| Compound | Symmetry | Case | Theory | Remark | Work function [eV] |
|---|---|---|---|---|---|
| Fe5CoPt4 | Pmmm | (1 1 0) surface plane, 8.6-Å-thick slab | vdW-DF2 | - | 5.37 |
| Au3Bi5Sb | P31m | (10-10) surface plane, 17.6-Å-thick slab | r2SCAN | - | 4.12 |
| Gd2CuO4 | I4/mmm | (1 0 0) surface plane, 3.9-Å-thick slab | PBEsol | - | 4.76 |
| Pd3Ni | I4/mmm | (1 0 0) surface plane, 7.6-Å-thick slab | MS1 | - | 4.83 |
| Fe4PtNi | - | (110) film, about 8 Å thick (on the ordered crystal's own axes) | HSEsol | - | 4.91 |
| LaRh4Sn6 | I-42m | (001) surface, 9.6 Å film | r2SCAN | - | 4.58 |
| Ca3Pd2Au7 | C2/m | (1 0 0) surface plane, 4.5-Å-thick slab | MS0 | doubtful | 3.89 |
| TaNbCo | Fmmm | (110) surface, 8.5 Å film | r²SCAN+rVV10 | - | 4.26 |
| W5As4 | - | (110) film, roughly 14 Å in thickness, outermost As sites occupied by Sb | rev-vdW-DF2 | - | 4.40 |
| SrNiCu2 | R-3m | (10-10) surface plane, 7.1-Å-thick slab | PBEsol | - | 3.66 |
| Ti4Pd4Zn | I4/mmm | (0 0 1) surface plane, 5.7-Å-thick slab | r2SCAN | - | 4.02 |
| Y5ZrSb6 | C2/m | (010) surface, 12.8 Å film | HSEsol | - | 3.59 |
| RbNbS3 | Cmc2_1 | (0 1 0) surface plane, 12.2-Å-thick slab | optB88-vdW | doubtful | 4.45 |
| MnP-type ZrTe | Pnma | (1 1 0) surface plane, 5.0-Å-thick slab | v2-sregTM | - | 4.01 |
| Li | - | (0001) film, ~15 Å thick | r²SCAN+SOC | - | 3.32 |
| Y2Ni2Sn | - | (010) film, roughly 11 Å in thickness, outermost Ni sites occupied by Au | HSE06 | - | 4.08 |
| Sr2MgAu | P4/mmm | (1 1 0) surface plane, 13.4-Å-thick slab | PBEsol | - | 2.72 |
| Y2ZrP3 | I4/mmm | (1 0 0) surface plane, 3.9-Å-thick slab | LDA | - | 3.62 |
| PtAg3 | C2/m | (010) surface, 8.5 Å film | r2SCAN | - | 4.44 |
| Sr2Cu | I4/mmm | (1 1 0) surface plane, 8.0-Å-thick slab | r²SCAN+D3(BJ) | - | 2.56 |
| Ir3Ni | Pmmm | (1 1 0) surface plane, 4.4-Å-thick slab | HSEsol | - | 5.51 |
| V5Sb4 | I4/m | (1 1 0) surface plane, 20.7-Å-thick slab | optPBE-vdW | - | 4.50 |
| AuCu3In | Imma | (001) surface, 19.1 Å film | r2SCAN | - | 4.31 |
| HfTaSi | I4/mmm | (0 0 1) surface plane, 7.2-Å-thick slab | r²SCAN+rVV10 | - | 3.37 |